| Compound | Symmetry | Theory | Highest polar longitudinal optical phonon frequency [1/cm] |
|---|---|---|---|
| monoclinic FeCr(PO4)2 | P21/m, #11 | r²SCAN+U and HSE06 | 1252 |
| Bi2(SO4)3 | C2/c | r2SCAN | 1255 |